Calculations on the point defect Si<sub>N</sub> in AlN (aluminium nitride) (charge -1, no free-carrier scattering, 1e20 defects/cm³, averaged over directions) with PBEsol (partly with r2SCAN force constants) + T-matrix and Boltzmann transport (remark: the same calculation in r2SCAN missed its lab check on dopants that give free carriers; the change in the bonds probably reaches beyond the atoms calculated) yield a lattice thermal conductivity at 300 K with defect scattering from the mass difference only of 278 W/m-K. Calculations on the splitting of surface-bound CH<sub>3</sub>OH into surface-bound CH<sub>2</sub>OH and H on the ruthenium (0001) surface already carrying 1.9 ethylcyclopentadienyl ligands per square nanometer (1.59 nm² cell) with harmonic transition-state theory on RPBE//rev-vdW-DF2 (remark: any barrier to entering the layer is left out) yield a log10(reaction probability per collision from the gas) at 300 °C, site blocking by the layer ignored of -14.4. With rev-vdW-DF2//r2SCAN+rVV10, we obtain for the reaction MoOF4 → MoF4* + O* at a full inhibitor layer of aniline (bound by aniline → C6H6N* + ½ H2; 2.0 per nm²), less one molecule per cell, on W(110) (clean surface) (1.48 nm² cell) (remark: not checked against measurements) an E<sub>TS</sub> relative to the separated reactants of -4.16 eV, a TS energy on the inhibited surface relative to that on the uninhibited surface, each at its best site of -0.57 eV and a reaction energy from the separated reactants to the adsorbed products of -4.72 eV. Calculations on NH<sub>3</sub>-promoted aqueous Si–Br hydrolysis in Si(SiH<sub>3</sub>)<sub>3</sub>–Br (a model cluster for Si after halogen etching) (3 further explicit waters, etchant at 1 mol/L, direct path with no adduct) with r2SCAN-D4/SMD//B3LYP-D4 (remark: this method missed its lab check; the change with temperature is unreliable; rough, as its top isn't a saddle) yield a lg(k/s⁻¹) per bond from Eyring theory at 80 °C and c(etchant) = 1 mol/L of 6.7. With harmonic transition-state theory on rev-vdW-DF2, we obtain for *CHOH → *CH + *OH on β-Mo<sub>2</sub>N(001) (Mo/N-terminated) (remark: this method missed its lab check on barriers; the program warned about an electronic state; the saddle has no imaginary mode on a rigid slab) a log10 of the forward rate constant in s⁻¹ at 200 °C of 11.2, a log10 of the forward rate constant in s⁻¹ at 300 °C of 11.5 and a log10 of the forward rate constant in s⁻¹ at 400 °C of 11.7. Calculations on a gain peak (mostly the Si-H stretch of SiH bonded to three Si) in the infrared difference spectrum (after less before, reacting groups only, field normal to the surface, 20 cm-1 line width) of the step AsH3(g) → AsH2* + H* (at the two atoms of one dimer (bare Si and bare Si)) on clean (2 × 1) Si(001) surface (2.4 nm² cell) with r2SCAN+rVV10 (remark: not checked against measurements; this method's intensities are noisy on Si and Ge, and weak ones by twofold or more; the product may have lower forms) yield a per-cell gain in infrared absorption intensity, given as that of one equally tall line of 12 km/mol. With LAK on r2SCAN geometries, we obtain for an In atom (neighbours O at 2.04, 2.11, 2.13, 2.16 and 2.21 Å; nearest metal Ga at 2.99 Å; 4.44 Å from the defect) at an O vacancy (charge +1; the missing O was bonded to 2 Ga and 1 Zn; nearest metals Ga at 1.6 Å, Ga at 2.0 Å, Zn at 2.3 Å, Zn at 3.5 Å and Ga at 3.6 Å) in a-InGaZnO (In:Ga:Zn = 1:1:2) (remark: not checked against measurements; a learned potential made the glass; the isotropic part lacks core polarization; this form is never the stable one in HSE06) an isotropic ¹¹⁵In HFCC of 48.0 MHz, a ¹¹⁵In A-tensor principal value (smallest by absolute value) of 46.6 MHz, a ¹¹⁵In hyperfine coupling tensor principal component (intermediate in magnitude) of 47.2 MHz and a principal ¹¹⁵In hyperfine coupling constant of greatest magnitude of 50.2 MHz. Calculations on the surface reaction CH<sub>3</sub>C(O)O_ads → CH<sub>3</sub>CO_ads + O_ads on single-crystal Cu(111) with r2SCAN+rVV10//rev-vdW-DF2 (remark: not checked against measurements) yield a surface reaction energy ΔE, each adsorbate in its own cell of 1.48 eV. With DFT-r2SCAN, we obtain for the point defect Na<sub>Ta</sub> in B-tantalum(V) oxide (C2/c) (remark: the spin is unsure) an unpaired-spin count for q = +4 of 2, an unpaired-spin count for q = 0 of 0.0, an unpaired-spin count for q = -1 of 1, an unpaired-spin count for q = -2 of 0.0 and an unpaired-spin count for q = -4 of 0.0. Calculations on the aqueous oxidation of the Si-Si bond of Si(GeH3)2(OH)-SiH3 (a cluster model of SiGe) by HO2⁻ (3 further explicit waters, etchant at 1 mol/L, multistep oxidation) with r2SCAN-D4/SMD//B3LYP-D4 (remark: this method missed its lab check) yield a G<sub>rel</sub> of the reactant complex (RC) at 25 °C, with the infinitely separated reactants set to zero of -22.3 kJ mol⁻¹, a Gibbs free energy of the first transition state (Si-O bond formation) relative to the separated reactants at 25 °C of 18.9 kJ mol⁻¹, a ΔG(separated reactants → intermediate adduct) at 25 °C of -6.0 kJ mol⁻¹, a Gibbs energy at 25 °C of the 2nd TS (forming bond Si–O, breaking bonds Si–Si and O–O, 2 hydrogen transfers) minus that of the separated reactants of -7.8 kJ mol⁻¹ and a relative free energy of the product complex (PC) at 25 °C, with the sum of the isolated reactants set to zero of -524.2 kJ mol⁻¹. Calculations on the gas-phase dissociative electron attachment e⁻ + GeH2(NCMe) → GeH2⁻ + MeCN (NCMe: acetonitrile) with r2SCAN-D4//ωB97X-D3(BJ) (remark: not checked against measurements) yield a 0 K thermochemical limit for the reaction of -0.47 eV. With PBE0-D3(BJ)//ωB97X-D3(BJ), we obtain for the gas-phase dissociative ionization e⁻ + Ta(NEt2)3 → Ta(NEt2)2⁺ (rearranged) + NEt2 + 2 e⁻ (remark: not checked against measurements; a ground state's spin is unsure) a 0 K thermochemical limit for the reaction of 8.90 eV.